DFT results

Pb3Sn2SeTe4 (I4mm), at 1.5 GPa | TASK | calculated minimum direct energy gap 0.714 eV
calcium sulfide CaS (P63/mmc), under uniaxial strain of +0.5% in the [11-20] direction | HSE06 | calculated minimum direct energy gap 3.947 eV; vs experimental value: unstrained CaS (Fm-3m): smallest direct gap 5.3 eV
MnSiO3 (R-3) | PBEsol+SOC | calculated minimum direct energy gap 2.222 eV
Cd3Be3SeTe5 (P3m1) | HSE06 | calculated minimum direct energy gap 1.572 eV
chalcopyrite MgSiP2 (I-42d) | HSE06 | calculated minimum direct energy gap 1.998 eV; vs experimental value: band gap 2.03 eV (chalcopyrite)
rhombohedral TiBaO3 | HSE06 | calculated minimum direct energy gap 4.342 eV; vs experimental value: TiBaO3 (tetragonal, P4mm): smallest direct gap 3.05 eV (single crystal, 298 K, from k^2 extrapolation, optical absorption edge)
TaO2At (Cmcm) | HISS | calculated minimum direct energy gap 1.517 eV
HfBaAs2O8 (C2/m) | LDA | calculated minimum direct energy gap 4.143 eV
Li3PO4 (P-43m) | HSE06 | calculated minimum direct energy gap 7.355 eV; vs experimental value: Li3PO4 (γ, Pnma): band gap 8.0 eV (single crystal)
scandium aluminum nitride ScAlN2 (P4/mmm), +1.2% isotropic strain within the (001) plane | TPSS | calculated minimum direct energy gap 0.835 eV
LiMgSb (P63mc) | r2SCAN | calculated minimum direct energy gap 2.023 eV
TlCdPSe (R3m) | B3PW91 | calculated minimum direct energy gap 0.583 eV